DFT results

We ran r2SCAN on Ta5Nb6Au (Immm) and found that its average Bader charge of Ta is -0.05 e, its average Bader charge of Nb is 0.30 e and its average Bader charge of Au is -1.56 e.
We ran r2SCAN on ZnNiTb (P-62m) and found that its average Bader charge of Tb is 1.41 e, its average Bader charge of Ni is -1.05 e and its average Bader charge of Zn is -0.35 e.
We ran r2SCAN on Ga3Ni12As (P4/mmm) and found that its average Bader charge of Ni is -0.10 e, its average Bader charge of Ga is 0.46 e and its average Bader charge of As is -0.15 e.
We ran r2SCAN+rVV10 on AmCs2Cl6 (I4/mmm) and found that its average Bader charge of Cs is 0.88 e, its average Bader charge of Am is 2.12 e and its average Bader charge of Cl is -0.65 e.
We ran r2SCAN on Mg3In4Sn (C2/m) and found that its average Bader charge of Mg is 1.42 e, its average Bader charge of In is -0.68 e and its average Bader charge of Sn is -1.54 e.
We ran r2SCAN+rVV10 on Tl8SeI3Cl3 (R-3m) and found that its average Bader charge of Tl is 0.61 e, its average Bader charge of Se is -0.93 e, its average Bader charge of I is -0.59 e and its average Bader charge of Cl is -0.73 e.
When In2Mg5 (Ibam) is calculated with r2SCAN, the average Bader charge of Mg is 1.36 e and the average Bader charge of In is -3.39 e.
We ran r2SCAN on NbZr2 (P4/nmm) and found that its average Bader charge of Zr is 0.22 e and its average Bader charge of Nb is -0.43 e.
When yavapaiite-type BaHfP2O8 is calculated with r2SCAN, the average Bader charge of Ba is 1.73 e, the average Bader charge of Hf is 2.84 e, the average Bader charge of P is 3.89 e and the average Bader charge of O is -1.54 e.
When Ni2LaCaSb2 (P63/mmc) is calculated with r2SCAN, the average Bader charge of Ca is 1.43 e, the average Bader charge of La is 1.57 e, the average Bader charge of Ni is -0.53 e and the average Bader charge of Sb is -0.96 e.
When Pt2BaSe3 (P41212) is calculated with r2SCAN+rVV10, the average Bader charge of Ba is 1.51 e, the average Bader charge of Pt is -0.09 e and the average Bader charge of Se is -0.44 e.
When TaRb3H8 (C2/c) is calculated with r2SCAN, the average Bader charge of Rb is 0.82 e, the average Bader charge of Ta is 2.07 e and the average Bader charge of H is -0.56 e.